r2SCAN gives a neutral vacancy on the palladium sublattice in Ir2PdZr [P4/mmm] (32-atom host supercell) an average DOS within approximately ±0.4 eV of the Fermi level of 0.715 states/eV per atom.
PBEsol predicts that a neutral silver antisite on the tin site (site 1 of 2) in AgPd12Sn3 [P4/mmm] (32-atom host supercell) has an average DOS within approximately ±0.4 eV of the Fermi level of 0.822 states/eV per atom.
r2SCAN gives a (10-10)-oriented C14 Fe2Hf surface [P63/mmc] (4.2-Å-thick slab) a net magnetization of 1.53 μB per atom.
r2SCAN+SOC gives a (10-10)-oriented IrLa3Pd2Sn3 surface [P-62m] (13.1-Å-thick slab) a work function of 2.61 eV.
PBEsol predicts that a neutral niobium antisite on the molybdenum site (site 3 of 3) in Mo6NbTa [P4/mmm] (32-atom supercell, elemental reference states) has an E_f of 0.08 eV.
r2SCAN+SOC predicts that the (11-20) surface of Y4C2Te [R-3m] (9.2 Å film) has a work function of 3.18 eV.
r2SCAN+D3(BJ) gives a neutral selenium antisite on the platinum site (site 2 of 5) in PtSeTe [P3m1] (45-atom host supercell) an average DOS within approximately ±0.4 eV of the Fermi level of 0.318 states/eV per atom.
rev-vdW-DF2 gives substitutional bismuth on the gallium site in beta-GaTe (substituted fraction x = 1/16) an average DOS within approximately ±0.4 eV of the Fermi level of 0.065 states/eV per atom.
HSE06 predicts that substitutional cobalt on the titanium site in A15 IrTi3 (substituted fraction x = 1/24) has a substitutional energy of 0.37 eV.
PBEsol predicts that substitutional lithium on the silicon site in Si2Y [P6/mmm] (substituted fraction x = 1/16) has a substitutional energy of -0.88 eV.
r2SCAN predicts that substitutional arsenic on the selenium site (next to 3 Ag, 1 Bi and 2 Sb) in Ag2BiSbSe4 [Imma] (substituted fraction x = 1/16) has a substitutional energy of 0.88 eV.
r2SCAN predicts that a (101)-oriented FeMn4Ti5 surface [P4/mmm] (5.8-Å-thick slab) (remark: doubtful) has an average DOS within approximately ±0.2 eV of the Fermi level of 0.794 states/eV per atom, an electron spin polarization in an energy window around E_F of -31.16 % and a maximum local spin moment of 4.064 μ_B.
HSE06 predicts that a (11-20)-oriented I6MnSbTl surface [P312] (15.0-Å-thick slab) has a maximum local spin moment of 4.684 μ_B.
r2SCAN predicts that Ge substituting for Si (site 2 of 4) in Pd3NiSi4 [Pm] (1 in 16) has a substitutional energy of 0.28 eV.
PBEsol predicts that Al2AuCaPt [Fmm2] has a lattice parameter along the a axis of 5.812 Å, a unit-cell edge length b of 5.821 Å, a lattice constant c of 11.38 Å, a crystallographic density D_x of 8.388 g/cm³, a mean nearest-neighbour (NN) spacing of 2.645 Å and a mean bond length at the Pt site for 5-fold coordination of 2.528 Å.
PBEsol predicts that a neutral vacancy on the nickel sublattice in AlHf4Ni [P4/mcc] (24-atom host supercell) has an average DOS within approximately ±0.4 eV of the Fermi level of 1.172 states/eV per atom.
HSE06 predicts that a neutral interstitial copper atom in Ag2GeMnS4 [I-4] (32-atom supercell, elemental reference states) (remark: doubtful: it includes the strain energy of another functional's geometry) has an E_f of 1.68 eV.
PBEsol gives NbSi6TaW [Fmm2] an average DOS within approximately ±0.4 eV of the Fermi level of 0.257 states/eV per atom.
PBEsol+D3 gives AlGaN2 [Cm] (remark: doubtful: it includes the strain energy of another functional's geometry) an E_form of -1.04 eV/atom.
HSE06 gives AlInPd6 [Fm-3m] an E_form of -0.66 eV/atom.
r2SCAN gives Cd substituting for Ga in BaCaZn2Ga2 [P-3m1] (1 in 8) an average DOS within approximately ±0.4 eV of the Fermi level of 0.470 states/eV per atom.
HSE06 predicts that a (010) film of Ru2CuAl3 (about 12 Å thick ({110} on the underlying cubic axes), with W for the outermost Ru) has a calculated E_g of 0.00 eV.
r2SCAN-L predicts that BiMg2Pd [P4/mmm] has a calculated E_g of 0.00 eV.
HISS gives the (110) surface of SrHN [I4mm] (13.2 Å film) (remark: doubtful: it includes the strain energy of another functional's geometry) a γ_surf of 0.23 J m-2.